NiCo₂Fe [P6̄m2]
functional: LAK
density of states within about 0.2 eV of the Fermi level: 0.674 states/eV per atom
mean Fermi velocity: 3.585 10⁵ m/s
spin polarisation near the Fermi level: -66.85 %
largest spin moment on one atom: 2.793 μB

Cr₂ThB₆ [Immm]
functional: DFT-r2SCAN
density of states within about 0.2 eV of the Fermi level: 0.317 states/eV per atom

Pt₄ZrSc [F4̄3m], in the ScZrIr₄ lattice
functional: DFT-r2SCAN
density of states within about 0.2 eV of the Fermi level: 0.652 states/eV per atom

GeTaCSn [P3m1]
functional: DFT-r2SCAN
density of states within about 0.2 eV of the Fermi level: 0.481 states/eV per atom
mean Fermi velocity: 4.561 10⁵ m/s

ordered NiSi₀.₂₅Ge₀.₇₅ [Pm], biaxially strained by +2% in the (010) plane
functional: DFT-PBE
density of states within about 0.2 eV of the Fermi level: 0.348 states/eV per atom
mean in-plane stress, positive in tension: 1.780 GPa

NbTa₂N₃ [P6̄2m]
functional: DFT-r2SCAN
density of states within about 0.2 eV of the Fermi level: 0.107 states/eV per atom

Co₄VTa [F4̄3m], uniaxially strained by -2.4% along [001]
functional: DFT (LDA)
density of states within about 0.2 eV of the Fermi level: 1.750 states/eV per atom
largest spin moment on one atom: 0.002 μB

PdK₂F₄ [I4/mmm], biaxially strained by -3% in the (001) plane
functional: DFT-PBE
density of states within about 0.2 eV of the Fermi level: 0.269 states/eV per atom
energy relative to the unstrained cell: 8.635 meV/atom
mean in-plane stress, positive in tension: -2.313 GPa

VLaO₃ [Pm3̄m]
functional: MS2
density of states within about 0.2 eV of the Fermi level: 0.562 states/eV per atom
spin polarisation near the Fermi level: 99.86 %
largest spin moment on one atom: 1.712 μB
measured: VLaO3 (distorted perovskite): ordered moment = 1.3 μB (for V, 4.2 K, neutron diffraction)

ordered WTiSi₁.₅Ge₀.₅ [Pmm2], biaxially strained by +2% in the (010) plane
functional: SCAN
density of states within about 0.2 eV of the Fermi level: 0.404 states/eV per atom

B1 HfN
functional: PBE+SOC
density of states within about 0.2 eV of the Fermi level: 0.300 states/eV per atom
mean Fermi velocity: 10.75 10⁵ m/s

Heusler Co₂MnGe
functional: PW91
density of states within about 0.2 eV of the Fermi level: 0.308 states/eV per atom
mean Fermi velocity: 5.249 10⁵ m/s
spin polarisation near the Fermi level: 98.63 %
largest spin moment on one atom: 2.957 μB
measured: ordered moment = 3.6 μB (L21, for Mn)